Calculated properties

With GGA-PBEsol, we obtain for IrCo3 (space group Cmmm) (+3% biaxial strain in the (001) plane) a longest Ir–X distance (X = first-shell neighbor) of 2.608 Å and a lattice strain perpendicular to the (001) planes of -1.629 %.